First-principles data

compound, space group, method, result
ScZnGe, Pnma, r2SCAN, imaginary part of the dielectric constant due to interband transitions at 3 eV 18; imaginary part of the dielectric constant due to interband transitions at 5 eV 12
GaSn4Se6, #9, r2SCAN+rVV10, Fermi-level DOS including spin-orbit effects 0.14 per eV per atom
Rb3CmBr6, #14, r2SCAN+rVV10, total magnetization 7 μB per formula unit; saturation magnetisation μ_0M_s 0.21 T
Tl3Bi3PuS8, #166, r2SCAN+rVV10, Bader partial charge averaged over Tl sites 0.63 e; Bader partial charge averaged over Bi sites 1.36 e; Bader partial charge averaged over Pu sites 1.93 e; Bader partial charge averaged over S sites -0.99 e